r²SCAN gives Ru3Co3Ni (space group I4mm, tetragonal) (ε_biax = -4.5% in the (001) plane, all other strains zero) (remark: doubtful) a net magnetic moment μ of 0.9 μB per atom.

LDA gives CoCrRhSe4 (space group Cm) (spins parallel) a net magnetic moment μ of 0.3 μB per atom.

HSE03 gives FeP (space group I4/mmm) a net magnetic moment μ of 0.0 μB per atom.

GGA-PBEsol predicts that Fe2PdNi5 (space group Pbam, orthorhombic) (+1% biaxial strain parallel to (001)) has a net magnetic moment μ of 1.2 μB per atom.